compound & symmetry & theory & remark & bulk over shear modulus & longitudinal sound speed [km/s] & transverse sound speed [km/s] & mean sound speed [km/s] & Debye temperature [K] & minimum lattice thermal conductivity [W/(m K)] \\
\hline
ScZr2Ir & Immm & DFT (r2SCAN) & metallic, and in good metals electrons carry most of the heat & 1.83 & 4.60 & 2.59 & 2.88 & 314 & 0.73 \\
Zn2GeSe4 & I-4 & DFT (r2SCAN) & - & 1.67 & 3.95 & 2.28 & 2.53 & 261 & 0.57 \\
NaClO4·2H2O & P-1 & r²SCAN+rVV10 & - & 3.42 & 3.61 & 1.65 & 1.86 & 252 & 0.79 \\
YScPt2 & P2_1/m & DFT (r2SCAN) & metallic, and in good metals electrons carry most of the heat & 3.01 & 3.85 & 1.85 & 2.08 & 228 & 0.57 \\
Rh3Ga2S2 & R-3m & DFT (r2SCAN) & metallic, and in good metals electrons carry most of the heat & 1.99 & 5.21 & 2.86 & 3.19 & 377 & 0.96 \\
MgNi4Si6 & I-42m & DFT (r2SCAN) & metallic, and in good metals electrons carry most of the heat & 6.51 & 6.03 & 2.15 & 2.44 & 305 & 1.0 \\
Ba2Sr6Pt & Fm-3m & DFT (r2SCAN) & metallic, and in good metals electrons carry most of the heat & 1.82 & 2.44 & 1.38 & 1.53 & 122 & 0.21 \\
ZrMn6Sn6 & P6/mmm & DFT (r2SCAN) & metallic, and in good metals electrons carry most of the heat & 1.30 & 4.29 & 2.64 & 2.91 & 326 & 0.75 \\
SrNiZn2 & R-3m & DFT (r2SCAN) & metallic, and in good metals electrons carry most of the heat & 2.43 & 4.06 & 2.09 & 2.34 & 254 & 0.61 \\
MnSbO & P4/nmm & r²SCAN+rVV10 & metallic, and in good metals electrons carry most of the heat & 2.41 & 4.26 & 2.20 & 2.46 & 273 & 0.67 \\
Ca4MgGa2 & R-3m & DFT (r2SCAN) & metallic, and in good metals electrons carry most of the heat & 2.20 & 4.33 & 2.30 & 2.57 & 250 & 0.53 \\
PdIrTe4 & P2/m & r²SCAN+rVV10 & metallic, and in good metals electrons carry most of the heat & 1.97 & 3.34 & 1.84 & 2.05 & 210 & 0.46 \\
VCrGa & I4mm & DFT (r2SCAN) & - & 1.21 & 6.08 & 3.82 & 4.20 & 522 & 1.3 \\
ordered Sr0.5Ca0.5Pd & Amm2 & DFT (r2SCAN) & metallic, and in good metals electrons carry most of the heat & 2.19 & 3.66 & 1.95 & 2.18 & 221 & 0.49 \\
Ta3Cr3C & Fd-3m & DFT (r2SCAN) & metallic, and in good metals electrons carry most of the heat & 1.78 & 6.16 & 3.49 & 3.88 & 486 & 1.3 \\
PtGaTaO6 & P42nm & DFT (r2SCAN) & - & 2.41 & 6.40 & 3.31 & 3.70 & 498 & 1.5 \\
MnCo4Al3 & Pmmm & DFT (r2SCAN) & metallic, and in good metals electrons carry most of the heat & 1.44 & 7.02 & 4.22 & 4.66 & 615 & 1.7 \\
Tm3Cu4Si4 & Immm & DFT (r2SCAN) & metallic, and in good metals electrons carry most of the heat & 1.37 & 5.39 & 3.28 & 3.62 & 427 & 1.0 \\
Ti4C2BiSb & P-6m2 & DFT (r2SCAN) & metallic, and in good metals electrons carry most of the heat & 2.77 & 5.18 & 2.55 & 2.87 & 343 & 0.92 \\
CaCdPb & P-62m & DFT (r2SCAN) & metallic, and in good metals electrons carry most of the heat & 1.76 & 3.25 & 1.85 & 2.06 & 202 & 0.42 \\
Th2N2Se & P-3m1 & DFT (r2SCAN) & - & 1.94 & 4.71 & 2.61 & 2.90 & 317 & 0.74 \\
Zr4Co4Ge7 & I4/mmm & DFT (r2SCAN) & metallic, and in good metals electrons carry most of the heat & 1.53 & 5.93 & 3.51 & 3.88 & 467 & 1.2 \\
Ba2Ag3InAl4 & P-4m2 & DFT (r2SCAN) & metallic, and in good metals electrons carry most of the heat & 2.04 & 4.02 & 2.19 & 2.44 & 251 & 0.56 \\
ZrAu2Al2 & P4/nmm & DFT (r2SCAN) & metallic, and in good metals electrons carry most of the heat & 3.54 & 4.36 & 1.98 & 2.23 & 252 & 0.67 \\
Ca2NiNbO6 & P2_1/m & r²SCAN+U & - & 2.45 & 7.18 & 3.69 & 4.13 & 546 & 1.6 \\
Ta2PdAl3 & P63/mmc & DFT (r2SCAN) & metallic, and in good metals electrons carry most of the heat & 1.56 & 5.83 & 3.43 & 3.80 & 455 & 1.1 \\
Pb2GdAl3O8 & Pn-3m & DFT (r2SCAN) & - & 2.12 & 5.37 & 2.89 & 3.23 & 388 & 1.0 \\
Ba2Bi2S5 & C2/m & r²SCAN+rVV10 & - & 2.82 & 3.85 & 1.89 & 2.12 & 203 & 0.44 \\
perovskite terbium scandate & - & DFT (r2SCAN) & - & 2.00 & 6.65 & 3.64 & 4.06 & 524 & 1.5 \\
Sc3Cu4Ga7 & C2/m & DFT (r2SCAN) & metallic, and in good metals electrons carry most of the heat & 1.71 & 5.34 & 3.06 & 3.40 & 404 & 1.0 \\
C3H9Al3NO14P3 & Cc & r²SCAN+rVV10 & - & 1.45 & 6.01 & 3.60 & 3.98 & 544 & 1.5 \\
Au5In & Cmmm & DFT (r2SCAN) & metallic, and in good metals electrons carry most of the heat & 7.88 & 3.08 & 1.02 & 1.16 & 131 & 0.41 \\